Calculated properties

MEAM (force field) predicts that the (001) surface of CoCu8 (I4/mmm) (7.1 Å film) has a surface energy of 1.41 J/m2. r2SCAN predicts that Pt3Cu4(100) (C2/m, No. 12) (5.2 Å thick film) has a surface energy of 1.82 J/m2. PBEsol gives Pt4Pd3Sb(100) (I4/mmm, No. 139) (6.0 Å thick film) a surface energy of 1.78 J/m2. LDA gives Nb2Pd(100) (I4/mcm, No. 140) (12.6 Å thick film) (remark: doubtful: it includes the strain energy of another functional's geometry) a surface energy of 2.18 J/m2. r2SCAN+D3(BJ) gives Ba2YO3F(100) (P4/nmm, No. 129) (6.5 Å thick film) a surface energy of 0.88 J/m2. r2SCAN gives Nb5Pd2(100) (I4/mmm, No. 139) (4.9 Å thick film) a surface energy of 2.39 J/m2. EAM (force field) predicts that Pt3Pd7(100) (C2/m, No. 12) (6.9 Å thick film) has a surface energy of 2.30 J/m2. PBEsol gives SrSc2In3(101) (P4/mmm, No. 123) (6.9 Å thick film) a surface energy of 1.05 J/m2. r2SCAN predicts that Hf2PtSi2(100) (P4/mbm, No. 127) (12.6 Å thick film) has a surface energy of 2.01 J/m2. HSE06 gives In2Al2PAs3(11-20) (P3m1, No. 156) (6.2 Å thick film) a surface energy of 0.59 J/m2. PBEsol predicts that LiMgCl2Br(001) (P2_1/m, No. 11) (9.0 Å thick film) has a surface energy of 0.24 J/m2. PET-OMat-S (machine-learned potential) predicts that TaRh3(0001) (P6_3/mmc, No. 194) (13.3 Å thick film) has a surface energy of 2.17 J/m2. PBEsol gives PuOsB4(010) (Cmmm, No. 65) (14.1 Å thick film) (remark: not the ground state) a surface energy of 2.95 J/m2. PBEsol predicts that the (010) surface of CrPdAs (Pnma) (3.8 Å film) has a surface energy of 1.32 J/m2. r2SCAN+D3(BJ) predicts that V3Mo3Si2(10-10) (R32, No. 155) (9.7 Å thick film) has a surface energy of 3.53 J/m2. MACE-MPA-0 (machine-learned potential) gives Zr4CrZn3(110) (P4/mmm, No. 123) (4.6 Å thick film) a surface energy of 1.52 J/m2. PBEsol predicts that Ba3Pd2Ga2(100) (Immm, No. 71) (4.3 Å thick film) has a surface energy of 0.64 J/m2. PET-OMAD-S (machine-learned potential) predicts that Mo3IrPt2(001) (P2/m, No. 10) (13.3 Å thick film) has a surface energy of 2.38 J/m2. r2SCAN gives the (010) surface of TiCo2NiSi2 (P21/m) (5.4 Å film) a surface energy of 2.57 J/m2. HSE06 gives Pb3Sn2S3Se2(110) (I4mm, No. 107) (11.8 Å thick film) a surface energy of 0.04 J/m2. r2SCAN gives the (100) surface of YRh2B2C (I4/mmm) (9.4 Å film) a surface energy of 2.02 J/m2. BEEF-vdW predicts that MgHfZn(100) (P4/nmm, No. 129) (8.0 Å thick film) has a surface energy of 1.35 J/m2. vdW-DF3-opt2 gives the (110) surface of Sc2Zr3C4 (C2/m) (12.5 Å film) (remark: doubtful: it includes the strain energy of another functional's geometry) a surface energy of 2.99 J/m2. r2SCAN gives YbPdPb(10-10) (P-62m, No. 189) (6.8 Å thick film) a surface energy of 1.01 J/m2.